TiPt2Se6 [P-3m1], at 6 gigapascals / HISS / calculated E_gap 0.00 eV
cubic tin dioxide [Pa-3], sheared by +0.75% between the [110] and [001] axes / MS1 / calculated E_gap 1.50 eV [experiment: unstrained SnO2 (rutile, P42/mnm): band gap 3.5 eV]
ScInSe2 [Amm2] / r2SCAN / calculated E_gap 0.00 eV
SrTiF5 [C2/c] / r2SCANh / calculated E_gap 2.36 eV
In3PSb2 [P3m1] / HISS+SOC (remark: doubtful: so small a gap may close between the k-points) / calculated E_gap 0.04 eV
tin diselenide [R3m] / r2SCAN+D3(BJ) / calculated E_gap 0.00 eV [experiment: SnSe2 (CdI2 type, P-3m1): band gap 1.03 eV (single crystal, 77 K, indirect, forbidden transitions, phonon energy ignored, optical absorption edge)]
CaYIr2Ga [Imm2], sheared by +4.5% between the [001] and [100] axes / HISS / calculated E_gap 0.00 eV
CdHgZn2Te4 [Cm], under uniaxial strain of +1% in the [100] direction / PBEsol / calculated E_gap 0.36 eV